DFT results

Q: What does transition-state theory on r²SCAN+rVV10 give for the reaction [C6H4N3]* + Hf(NMe2)4 → NMe2* + [C6H4N3]Hf(NMe2)3 (Hf(NMe2)4 = tetrakis(dimethylamido)hafnium) at a full inhibitor layer of benzotriazole (bound by benzotriazole + OH* → C6H4N3* + H2O; 2.1 per nm²), less one molecule per cell, on amorphous SiO2 with 4.1 OH per nm² (1.45 nm² cell, gas at 10 Pa) (remark: not checked against measurements; an unconfirmed saddle; one patch of a glass that a learned potential made; the reference layer relaxed to a lower form; the slab has a lower form; with estimated vibrations)?
A: The activation energy of the reaction from the adsorbed state, from the local Arrhenius slope at 250 °C is 0.31 eV, the log10 of the frequency factor for reaction of the adsorbed molecule in s⁻¹ at 250 °C is 13.1, the decadic logarithm of the rate coefficient in s⁻¹ for reaction out of the adsorbed state at 250 °C is 10.1, the lg(k$_{rev}$/s⁻¹), T = 250 °C is 2.2 and the log10 of the reactive sticking coefficient at 250 °C is -2.0.

Q: What does B3LYP-D4/C-PCM with 12 explicit outer waters give for the neutral complex [Ta(C$_{4}$H$_{2}$O$_{4}$)(OH)$_{3}$(H$_{2}$O)] in water (octahedral, singlet, ligand bound by 2 carboxyl O; ligand, in any protonation state: maleate)?
A: The mean Ta–O_carboxyl distance is 2.070 Å, the d$_{avg}$(Ta–OH) is 1.903 Å, the mean bond length ⟨Ta–O$_{w}$⟩ is 2.223 Å, the number of hydrogen bonds donated to outer-sphere water molecules is 5 and the hydrogen-bond number N$_{HB}$ (donor: outer waters, acceptor: solute) is 5.

Q: What does PBE0-D3(BJ)//ωB97X-D3(BJ) give for gaseous RuCl2(OH)⁺ (triplet, cation of: dichloro(hydroxo)ruthenium)?
A: The electronic energy of the quintet relative to the triplet is 0.25 eV.

Task: estimate the DFT (r2SCAN) result for an O atom (bonded to 3 Ga; 2.69 Å from the defect) at an O vacancy holding one H (charge -1; as H on metal; the missing O was bonded to 1 In and 2 Ga; nearest metals Ga at 2.0 Å, In at 2.1 Å, Ga at 2.2 Å, Ga at 2.6 Å and Ga at 3.4 Å) in amorphous In-Ga-Zn-O (In:Ga:Zn = 2:3:1) (remark: such values missed their lab check; a learned potential made the glass; it may ionize in a larger cell; metals trap two of the electrons, and in HSE06 such forms are almost never as stable as charge +1).
Answer: ¹⁷O QCC (C_Q) 5.20 MHz and electric-field-gradient (EFG) asymmetry η 0.61

Task: estimate the ωB97X-D3(BJ) result for the gas-phase abstraction SiH3CH3 + Br → SiH2CH3 + HBr.
Answer: reaction entropy change ΔS at 298 K and a pressure of 1 bar 36.1 J/(mol K) and change in zero-point energy on reaction -9.5 kJ/mol

Q: What does PBEsol ΔSCF on r²SCAN+rVV10 geometries give for a B atom (in BCl2; bonded to 2 Cl, and to O of the surface) of reacted BCl3 (split into BCl2HO (with OH from the slab, with no bond to the surface) and Cl (on Si)) on Si(100)-(2×1):H,OH with one of each on every dimer and all OH along the same edge of the row (surface coverage 0.85 nm⁻²) (remark: its lab check passed, but had no case like this; other products may be lower)?
A: The B 1s XPS binding energy referred to the vacuum level of the surface before adsorption and calibrated to a single measured peak is 197.46 eV.

Q: What does HSE06 on r²SCAN geometries give for an In atom (bonded to 5 O at 2.05 to 2.22 Å) in am-In$_{2}$O$_{3}$ (defect-free, melt-quenched sample 1) (remark: such values missed their lab check, which had only other elements; a learned potential made the glass)?
A: The C_Q(¹¹⁵In) is 167 MHz.

Q: What does r²SCAN-D4//ωB97X-D3(BJ) give for the gas-phase dissociative ionization e⁻ + InH(OH2) → In(OH2)⁺ + H + 2 e⁻ (remark: not checked against measurements)?
A: The minimum energy thermochemically required for the reaction at 0 K is 7.71 eV.

Q: What does DFT (r2SCAN) give for the Ti-H pair (Ti on Al's site and interstitial H) in aluminum (Fm$\bar{3}$m) (cell with 108 lattice sites, defect–defect distance 4.32 Å, 1 bridging host atom, H 4-fold coordinated to Al) (remark: not checked against measurements; may not be converged with the k-mesh)?
A: The E$_{b}$ (positive if bound) is -0.017 eV.

Q: What does r²SCAN+rVV10 give for a free-standing (001) film of 6 cation layers cut from polar orthorhombic (Pca21) ZrO2 (polar axis c, with 1 NH3 taken up on each face per 27 Å² cell, faces named by its polarization as cut) (remark: not checked against measurements; the film left that phase as it relaxed, and what it became depends on the search)?
A: The cation interlayer distance d_1,2, counted from the positive polar face is 2.286 Å, the cation interlayer distance d_2,3, counted from the positive polar face is 2.849 Å, the cation interlayer distance d_3,4, counted from the positive polar face is 2.314 Å, the cation interlayer distance d_4,5, counted from the positive polar face is 2.849 Å and the cation interlayer distance d_5,6, counted from the positive polar face is 2.286 Å.

Task: estimate the ωB97M-V//ωB97X-D3(BJ) result for gaseous BH(PH3) (name: hydrido(phosphine)boron).
Answer: B 2p contribution to the orbital occupied by the extra electron at the optimized anion geometry 51 %, B 2s contribution to the orbital occupied by the extra electron at the optimized anion geometry 21 %, H 1s contribution to the orbital occupied by the extra electron at the optimized anion geometry 13 %, P 3p contribution to the orbital occupied by the extra electron at the optimized anion geometry 5 %, proportion of the added electron's orbital lying outside the occupied shells of the free atoms at the optimized anion geometry 8 % and RMS orbital radius of the additional electron in the relaxed negative ion 2.0 Å

Q: What does LAK on r²SCAN geometries give for an O atom (bonded to 2 In and 1 Ga at 1.82 to 2.08 Å) in amorphous In-Ga-Zn-O (In:Ga:Zn = 2:1:1) (defect-free, melt-quenched sample 4) (remark: such values missed their lab check; a learned potential made the glass)?
A: The ¹⁷O QCC (C_Q) is 3.36 MHz.

Q: What does LAK on r²SCAN geometries give for an In atom (neighbours O at 2.10, 2.14, 2.15, 2.20, 2.20 and 2.62 Å; nearest metal Zn at 3.20 Å; 4.19 Å from the defect) at interstitial H (charge 0; as H on metal; nearest metals In at 2.3 Å, Ga at 2.3 Å, In at 2.4 Å, Ga at 2.4 Å and Ga at 2.9 Å) in amorphous In-Ga-Zn-O (In:Ga:Zn = 2:2:1) (remark: a learned potential made the glass; the isotropic part lacks core polarization; this form is never the stable one in HSE06)?
A: The a$_{iso}$(¹¹⁵In) is 64.3 MHz, the A$_{min}$(¹¹⁵In) (hyperfine principal value of smallest magnitude) is 57.4 MHz, the principal value of A(¹¹⁵In) with the second-largest magnitude is 58.2 MHz and the strongest principal hyperfine coupling to the indium-115 nucleus is 77.4 MHz.

Task: estimate the DFT (r2SCAN) result for GaN:Sc (layered hexagonal, planarity enforced, 33.3% of cation sites, adjacent (0001) planes filled sequentially) (relaxed lattice, Ga$_{32}$Sc$_{16}$N$_{48}$ simulation cell).
Answer: a-axis lattice constant 3.491 Å and c-axis lattice parameter 4.461 Å

Task: estimate the DFT (r2SCAN) result for a Nb-for-Si substitution in zinc-blende Si$_{0.5}$Ge$_{0.5}$ (ordered-alloy cell, N↑ − N↓ equivalent to 0 μB with defect charge +1 and 1 μB with defect charge 0) (remark: one charge would lose its carrier to a band).
Answer: ΔQ (+1/0) 10.91 amu^½ Å and ΔR$_{max}$ between charge states +1 and 0 0.88 Å

Task: estimate the r²SCAN on r²SCAN+rVV10 geometries result for Si substituting for Hf at the 180° domain wall on (110) in ferroelectric orthorhombic (Pca2_1) HfO$_{2}$ (with the tetragonal pattern reversed and the polar layers in register, charge 0, defect at (0, 0, 0) of the non-polar parent's cell, one defect per 73 Å² of wall) (remark: not checked against measurements).
Answer: energy difference between the two domains (absolute value) 0.001 eV

Q: What does DD-RSH-CAM give for Cr on As's site in As2Se3 (C2/m) (on the 4i site with 6 Se neighbours at a mean 2.68 Å)?
A: The d$_{NN}$(Cr–Se) at q = 0 is 2.54 Å, the displacement of Cr from the lattice site in charge state 0 is 0.15 Å, the d$_{NN}$(Cr–Se) at q = -1 is 2.57 Å and the displacement of Cr from the lattice site in charge state -1 is 0.14 Å.

Task: estimate the rev-vdW-DF2//r²SCAN+rVV10 result for Ta(NMe2)5 adsorbed on bare Ge(100), with buckled dimers (p(2×2)) (associative (non-dissociative) adsorption at 0.78 nm⁻²) (remark: the same calculation in r2SCAN+rVV10 missed its lab check; partly dissociated, with a bond stretched by over 18%; at best metastable, as a reacted form is lower in r2SCAN+rVV10).
Answer: binding energy to the surface (negative if bound) -1.12 eV

Task: estimate the B2GP-PLYP-D3(BJ)//ωB97X-D3(BJ) result for electron-impact dissociative attachment of InF$_{2}$I gas forming InF$_{2}$ and I⁻ (remark: not checked against measurements).
Answer: minimum energy thermochemically required for the reaction at 0 K -0.29 eV

Q: What does PBEsol + Landauer transport give for the two-terminal structure with fcc Rh(111) leads joined by a bcc W(110) film of 2 atomic layers (lowest layer named first, shared in-plane supercell holding 6:5:6 surface cells, peak strain 2.6%, angle between close-packed rows across the lower interface 19°, across the upper 19°, metal on both sides oriented alike) (remark: the same calculation in r2SCAN missed its lab check on sharp joins of pure metals; an idealized interface)?
A: The RA is 1.27 fΩ m², the average probability of electron reflection is 73.8 % and the Landauer conductance per unit cross-sectional area is 0.5817 ×10¹⁵ S/m².

Q: What does hybrid DFT (HSE06) give for Al on Zr's site in HfZrO4 (Pc) (polar orthorhombic phase, Hf and Zr in alternate (001) planes, charge +1, spin 1, about C1 symmetry) (remark: a lower, rearranged state exists)?
A: The total net spin on aluminum atoms is -0.01 electrons, the total net spin on hafnium atoms is -0.03 electrons, the total net spin on oxygen atoms is 2.06 electrons and the total net spin on zirconium atoms is -0.01 electrons.

Task: estimate the r²SCAN ΔSCF on HSE06 geometries result for the mean line of the regular Si atoms inside the amorphous SiO2 in a stack of SiO$_{2}$ on Si$_{0.5}$Ge$_{0.5}$(001) pseudomorphic to Si (remark: one small model of the interface; the alloy is an ordered stand-in; includes this model's interface dipole).
Answer: E$_{B}$(Si 2p) vs. Si$_{0.5}$Ge$_{0.5}$ VBM, calibrated on one measured line 104.08 eV

Q: What does DFT (PBEsol) give for anatase TiO$_{2}$ co-doped with 1 Bi substituting for Ti and 1 interstitial H per 8 formula units (most stable arrangement identified, P1 cell fully relaxed at 0 GPa, ideal anatase axis convention with a ≤ b) (remark: not checked against measurements; includes local shifts around the defects)?
A: The average polar shift of Ti in the a direction is 0.024 Å, the mean Ti polar displacement ⟨u$_{b}$⟩ is 0.043 Å and the average c-axis polar displacement of titanium atoms is 0.052 Å.

Task: estimate the HSE06-D3//r²SCAN+rVV10 result for MeNHNH2 adsorbed on hydroxylated α-Al2O3(0001), with 15.3 bridging OH per nm² (associative (non-dissociative) adsorption at 0.73 nm⁻²) (remark: not checked against measurements).
Answer: binding energy to the surface (negative if bound) -0.77 eV

Q: What does rev-vdW-DF2 give for the reaction Ti(N(CH3)2)3(Cp)* + H* → Ti(N(CH3)2)3* + CpH* on N/Ti-terminated TiN(100) (remark: this method puts whole depositions too far uphill)?
A: The energy of reaction with all species adsorbed separately is -1.18 eV.

Q: What does HSE06 on r²SCAN geometries give for an O atom (bonded to 2 In, 1 Ga and 1 Zn; 3.64 Å from the defect) (the higher in coupling of 2 such) at interstitial H (charge -1; as a hydroxyl; nearest metals Zn at 2.5 Å, Ga at 2.8 Å, In at 2.9 Å, Zn at 3.0 Å and Ga at 3.1 Å) in amorphous InGaZnO$_{4}$ quenched at 270 K/ps (remark: such values missed their lab check; a learned potential made the glass; metals trap two of the electrons, and in HSE06 such forms are almost never as stable as charge +1; includes a lasting rearrangement of the glass)?
A: The ¹⁷O QCC (C_Q) is 4.61 MHz.

Task: estimate the RPBE//rev-vdW-DF2 result for C40 TaSi2 (P6422).
Answer: heat of formation at 298 K from harmonic phonons -0.452 eV atom⁻¹

Task: estimate the DFT (r2SCAN) result for a Zn atom (bonded to 4 O; 2.54 Å from the defect) at interstitial H (charge +1; as a hydroxyl; nearest metals Ga at 2.3 Å, Zn at 2.4 Å, Zn at 2.5 Å, Zn at 2.6 Å and In at 3.1 Å) in amorphous In-Ga-Zn oxide (In:Ga:Zn = 1:1:2) (remark: such values missed their lab check; a learned potential made the glass; the sign means little, as η is near 1).
Answer: C_Q(⁶⁷Zn) -26.3 MHz and electric-field-gradient (EFG) asymmetry η 0.91

Task: estimate the DFT (PBEsol) result for Mg-doped anatase TiO$_{2}$ (1 Mg substituting for Ti and 1 interstitial Mg per 8 formula units) (most stable configuration found, fully relaxed cell, P1 symmetry) (remark: not checked against measurements).
Answer: wavenumber of the lowest-lying optic mode at the Brillouin-zone centre (25-atom cell, no LO–TO splitting) 83 1/cm and frequency of the highest zone-center optical mode (25 atoms per cell, no LO/TO splitting) 815 1/cm

Task: estimate the hybrid DFT (HSE06) result for vanadium on W's site beside an adatom of H in free-standing monolayer 2H-WSe2 (remark: the same atoms are lower as another defect; a hybrid suits the metal reservoir poorly; not checked against measurements).
Answer: formation energy when neutral (from bcc V, H2 gas and bcc W) 0.36 eV

Q: What does transition-state theory on HSE06-D3(BJ)//r²SCAN+rVV10 with a CCSD(T) cluster correction give for the reaction Si2H6(g) → SiH3* + SiH3* (dissociative adsorption; SiH3 goes to the Si atom and SiH3 to the Ga atom) at the two atoms of one dimer (bare Si and bare Ga) on otherwise H-saturated Si(001)(2×1) (2.36 nm² supercell) (remark: r2SCAN+rVV10 missed its lab check on barriers)?
A: The log rate (base 10, s⁻¹ per free site) with the gas at 1 Torr as the initial state, at 400 °C is 0.3, the log rate (base 10, s⁻¹ per free site) with the gas at 1 Torr as the initial state, at 600 °C is 0.8, the log rate (base 10, s⁻¹ per free site) with the gas at 1 Torr as the initial state, at 800 °C is 1.2, the log rate (base 10, s⁻¹ per free site) with the gas at 1 Torr as the initial state, at 1000 °C is 1.5, the lg(k/s⁻¹), adsorbed state → TS, at 400 °C is 7.2 and the lg(k/s⁻¹), adsorbed state → TS, at 600 °C is 8.4.

Task: estimate the r²SCAN+rVV10 result for a free-standing (0001) film of 5 cation layers cut from layered hexagonal (P63/mmc) AlN (3.3 x 3.3 x 4.1 Å reference cell for hkl, uncovered surfaces) (remark: not checked against measurements).
Answer: ⟨q$_{Bader}$⟩ of cations in cation layer 1 (surface layer = 1, average of both faces) 2.41 e, ⟨q$_{Bader}$⟩ of cations in cation layer 2 (surface layer = 1, average of both faces) 2.45 e and ⟨q$_{Bader}$⟩ of cations in cation layer 3 (surface layer = 1, average of both faces) 2.45 e